formula	case	functional	mean oxygen-titanium bond length to the surface before the kick [Å]	Bader partial charge on the recoil oxygen atom before it is kicked [e]	pre-recoil average Bader net charge of the titanium atoms bonded to it [e]
bare rutile-type TiO2(110)	recoil ejection of O from the surface, O sitting 1.11 Å below the top atom, 3-fold coordinated to substrate Ti, kicked straight out along the normal, lateral cell area 1.15 nm², 0 K	r2SCAN	1.97	-1.17	2.24